Calculations on KRbZrCl4Br2 in I-4 with PBEsol yield a mixing energy relative to Rb2ZrCl4Br2 and K2ZrCl4Br2 in the I4/m structure of 0.963 meV atom⁻¹.